Computed values

r2SCAN on HSE06 geometries gives interstitial W in wurtzite GaN (P63mc) (charge +2, spin 1, about Cs symmetry, nucleus: N with 4 Ga at 1.99 to 2.00 Å and 1 W at 2.54 Å, 2.54 Å from the atom with the most spin) (remark: in a test radical the isotropic part was over 25% off the all-electron value) an isotropic part of the nitrogen-14 hyperfine tensor of 16.3 MHz and a ¹⁴N anisotropic hyperfine constant b (A∥ = a + 2b) of 1.05 MHz.
PBEsol on HSE06 geometries predicts that a Ga_Al-Li_Al pair in wurtzite AlN (P63mc) (charge -1, spin 1/2, about Cs symmetry, nucleus: N with 2 Al at 1.88 Å, 1 Ga at 1.93 Å and 1 Li at 2.36 Å, with the most spin) has an isotropic part of the nitrogen-14 hyperfine tensor of 15.7 MHz, a ¹⁴N anisotropic hyperfine constant b (A∥ = a + 2b) of 25.7 MHz, a ¹⁴N quadrupole coupling constant e²qQ/h of 3.41 MHz and a Voronoi atomic spin population ρ of 0.552 electrons.
DD-PBE0 on HSE06 geometries gives Be on B's site next to Be on B's site in h-BN (P63/mmc) (at the measured lattice, charge +1, spin 3/2, about C1 symmetry, nucleus: N with 2 B at 1.42 to 1.44 Å and 1 Be at 1.57 Å, 2.75 Å from the atom with the most spin) an isotropic part of the nitrogen-14 hyperfine tensor of 3.58 MHz, a ¹⁴N anisotropic hyperfine constant b (A∥ = a + 2b) of 5.74 MHz, a ¹⁴N quadrupole coupling constant e²qQ/h of 3.63 MHz and a Voronoi atomic spin population ρ of 0.347 electrons.